GeSi4C5 in Imm2
functional: r²SCAN
remark: without LO-TO splitting
top zone-centre optical mode: 895 cm-1

TaW2S4 in C2/m
functional: HSE06
remark: without LO-TO splitting
top zone-centre optical mode: 420 cm-1

B20 rhodium silicide in P213
functional: r²SCAN
remark: without LO-TO splitting
top zone-centre optical mode: 359 cm-1

BaLaMnO4 in I4mm
functional: MACE-MPA-0 (machine-learned potential)
remark: without LO-TO splitting
top zone-centre optical mode: 463 cm-1

TiWCu in P4/nmm
functional: EAM (force field)
remark: without LO-TO splitting
top zone-centre optical mode: 260 cm-1

pyrochlore lutetium titanate, under 1.5 GPa pressure
functional: r²SCAN
remark: without LO-TO splitting
top zone-centre optical mode: 809 cm-1

Pb2ZnSn3S6 in C2/m
functional: PBEsol
remark: without LO-TO splitting
top zone-centre optical mode: 339 cm-1

Sr4CoAu in P4/mmm
functional: r²SCAN
remark: without LO-TO splitting
top zone-centre optical mode: 121 cm-1

CaGe in Cmcm, under biaxial strain of -3% in the (001) plane
functional: PBEsol
remark: without LO-TO splitting
top zone-centre optical mode: 241 cm-1

tetraarsenic triselenide in R-3m, under 3 GPa pressure
functional: r²SCAN+D3(BJ)
remark: without LO-TO splitting
top zone-centre optical mode: 281 cm-1

CuCN in P6mm
functional: rVV10
remark: without LO-TO splitting
top zone-centre optical mode: 2188 cm-1

Al8PAs5Sb2 in R3m
functional: PBEsol
remark: without LO-TO splitting
top zone-centre optical mode: 429 cm-1

Cu3AsSe4 in P-43m, under 1.5 GPa pressure
functional: PET-OMat-S (machine-learned potential)
remark: without LO-TO splitting
top zone-centre optical mode: 210 cm-1

FeTaF6 in Fm-3m, -2% uniaxial strain along [001]
functional: PBEsol
remark: without LO-TO splitting
top zone-centre optical mode: 599 cm-1

Ag3Al5 in Cmm2
functional: EAM (force field)
remark: without LO-TO splitting
top zone-centre optical mode: 282 cm-1

Li6YLuP4 in C2/m
functional: PBEsol
remark: without LO-TO splitting
top zone-centre optical mode: 507 cm-1

Zr2NiAs4 in P-4m2
functional: r²SCAN
remark: without LO-TO splitting
top zone-centre optical mode: 301 cm-1

Tl2H2I3Br in Fmm2, -0.5% biaxial strain in the (001) plane
functional: HSE06
remark: without LO-TO splitting
top zone-centre optical mode: 1549 cm-1

KTlPb2Br6 in R3
functional: PET-MAD-S 1.6 (machine-learned potential)
remark: without LO-TO splitting
top zone-centre optical mode: 155 cm-1

Mg3ZnO4 in C2/m, at 3 GPa
functional: PBEsol
remark: without LO-TO splitting
top zone-centre optical mode: 562 cm-1

NaMg2Cd2P3 in R-3m
functional: r²SCAN
remark: without LO-TO splitting
top zone-centre optical mode: 378 cm-1

Al2AgCu5 in P4/mmm
functional: EAM (force field)
remark: without LO-TO splitting
top zone-centre optical mode: 279 cm-1

HgSc2Se4 in P-42m
functional: B1WC
remark: without LO-TO splitting
top zone-centre optical mode: 293 cm-1

TiPt2Se6 in P-3m1, under 8 GPa pressure
functional: GFN1-xTB (tight binding)
remark: without LO-TO splitting
top zone-centre optical mode: 282 cm-1

chalcopyrite copper aluminum ditelluride
functional: r²SCAN
remark: without LO-TO splitting
top zone-centre optical mode: 319 cm-1

Ge2As2Te5 in P-3m1, uniaxial strain ε = -0.75% along [11-20]
functional: r²SCAN+rVV10
remark: without LO-TO splitting
top zone-centre optical mode: 196 cm-1

La2MgZnN in P4/mmm, under 4.5 GPa pressure
functional: LDA
remark: without LO-TO splitting
top zone-centre optical mode: 631 cm-1

PdSe2F in C2221
functional: PBEsol
remark: without LO-TO splitting
top zone-centre optical mode: 311 cm-1

InAlP2 in P-4m2
functional: PBEsol
remark: without LO-TO splitting
top zone-centre optical mode: 422 cm-1

Ni5Sn in Cmmm
functional: MACE-MPA-0 (machine-learned potential)
remark: without LO-TO splitting
top zone-centre optical mode: 245 cm-1

In7As2Sb5 in R3m, +1.5% uniaxial strain along [11-20]
functional: PET-MAD-S 1.6 (machine-learned potential)
remark: without LO-TO splitting
top zone-centre optical mode: 212 cm-1

YRh2NiB in P4/mmm, +2% uniaxial strain along [100], other dimensions held
functional: HSE06
remark: without LO-TO splitting
top zone-centre optical mode: 497 cm-1